Calculated properties

I4/mmm Sm2O2Te (103) on a F-43m GaAs (110) substrate
functional: r2SCAN+rVV10
work of separation (WoS): 0.585 J/m^2
shortest interatomic distance across the interface: 2.00 Å
dipole potential step across the interface: -0.920 eV

P21/m HfS3(001) on I-42m Cu2CdGeTe4(110), fit 2
functional: r2SCAN+rVV10
work of separation (WoS): 0.275 J/m^2
shortest interatomic distance across the interface: 2.25 Å
dipole potential step across the interface: -0.166 eV

P63mc GaN (11-20) on a Pnma Sb2S3 (100) substrate
functional: r2SCAN+rVV10
work of separation (WoS): 0.554 J/m^2
shortest interatomic distance across the interface: 2.35 Å
dipole potential step across the interface: -0.141 eV

I41/amd ThSiO4(110) on P63mc ZnO(10-10)
functional: r2SCAN+rVV10
work of separation (WoS): 1.07 J/m^2
shortest interatomic distance across the interface: 1.95 Å
dipole potential step across the interface: 0.0408 eV

P63/mmc AlTi4N3 (0001) on a Fm-3m Au (111) substrate
functional: r2SCAN+rVV10
work of separation (WoS): 4.66 J/m^2
shortest interatomic distance across the interface: 2.79 Å
contact potential difference Φ(AlTi4N3) − Φ(Au): -0.341 eV

P-3c1 Mg4Ta2O9(0001) on R-3m La2GeI2(0001)
functional: r2SCAN+rVV10
work of separation (WoS): 0.288 J/m^2
shortest interatomic distance across the interface: 3.16 Å
dipole potential step across the interface: 0.195 eV

Fm-3m Fe3Al (110) on an Im-3m Cr (110) substrate
functional: r2SCAN+rVV10
work of separation (WoS): 5.05 J/m^2
shortest interatomic distance across the interface: 2.48 Å
contact potential difference Φ(Fe3Al) − Φ(Cr): -0.0598 eV

Fm-3m Al (100) on an I4/mmm TiGa3 (001) substrate
functional: r2SCAN+rVV10
work of separation (WoS): 2.92 J/m^2
shortest interatomic distance across the interface: 2.59 Å
contact potential difference Φ(Al) − Φ(TiGa3): 0.0190 eV

Fm-3m MgO (100) on a Pm-3m CsBr (100) substrate
functional: r2SCAN+rVV10
work of separation (WoS): 0.207 J/m^2
shortest interatomic distance across the interface: 2.89 Å
dipole potential step across the interface: 0.285 eV

Fm-3m LiF (100) on an I-4 Cu2ZnSnS4 (100) substrate
functional: r2SCAN+rVV10
work of separation (WoS): 0.149 J/m^2

Pnma NiSi (001) on a Pmc21 ScAlN2 (010) [wurtzite (10-10)] substrate
functional: r2SCAN+rVV10
remark: this method failed a lab check: work of separation
work of separation (WoS): 3.79 J/m^2

P63/mmc Zr (0001) on a R-3c AlF3 (11-20) substrate, lattice match 3
functional: r2SCAN+rVV10
remark: this method failed a lab check: work of separation
work of separation (WoS): 1.41 J/m^2

Fdd2 Ba3P4 (010) on a Pbcn CaNb2O6 (100) substrate
functional: r2SCAN+rVV10
work of separation (WoS): 1.29 J/m^2
shortest interatomic distance across the interface: 2.52 Å

P63/mmc La (0001) on a R-3m Sb2Te3 (0001) substrate
functional: r2SCAN+rVV10
remark: this method failed a lab check: work of separation
work of separation (WoS): 1.98 J/m^2

Imm2 Cu2SnTe3 (010) on an I4/mmm BaO2 (110) substrate, lattice match 3
functional: r2SCAN+rVV10
remark: this method failed a lab check: work of separation
work of separation (WoS): 0.369 J/m^2

Fm-3m Ag (100) on a C2/c Ba2ZnO3 (001) substrate
functional: r2SCAN+rVV10
remark: this method failed a lab check: work of separation
work of separation (WoS): 0.808 J/m^2

Imm2 Cu2SnTe3 (101) on a Pnma BiCuS2 (001) substrate
functional: r2SCAN+rVV10
remark: this method failed a lab check: work of separation
work of separation (WoS): 0.643 J/m^2

Pm-3m TiTc (110) on a F-43m AlSb (110) substrate
functional: r2SCAN+rVV10
remark: this method failed a lab check: work of separation
work of separation (WoS): 2.66 J/m^2

I4/mmm In (110) on a Pm-3n V3Si (100) substrate, lattice match 3
functional: r2SCAN+rVV10
work of separation (WoS): 2.44 J/m^2
shortest interatomic distance across the interface: 2.79 Å
contact potential difference Φ(In) − Φ(V3Si): -0.318 eV

Mo (110)/Ta2O5 (110) interface
functional: r2SCAN+rVV10
remark: this method failed a lab check: a work of adhesion's change between two substrates
interfacial cleavage energy: 1.69 J/m^2
adhesion work (no more than twice the surface energy of the metal): 1.69 J/m^2
θ_c: 120 degrees

Fm-3m Pt(111) on C2/m TaTe2(20-1)
functional: r2SCAN+rVV10
work of separation (WoS): 1.59 J/m^2
shortest interatomic distance across the interface: 2.55 Å
contact potential difference Φ(Pt) − Φ(TaTe2): 0.901 eV

I4/mcm SrS2 (112) on a P63/mmc MoS2 (0001) substrate
functional: r2SCAN+rVV10
work of separation (WoS): 0.430 J/m^2
shortest interatomic distance across the interface: 2.95 Å
dipole potential step across the interface: -0.578 eV

Fm-3m LaH2 (111) on a Fddd TiSi2 (001) substrate
functional: r2SCAN+rVV10
work of separation (WoS): 1.96 J/m^2
shortest interatomic distance across the interface: 1.94 Å
contact potential difference Φ(LaH2) − Φ(TiSi2): -1.25 eV

P63/mmc Ti2GaC (0001) on a P63/mmc WS2 (0001) substrate
functional: r2SCAN+rVV10
remark: this method failed a lab check: work of separation
work of separation (WoS): 2.91 J/m^2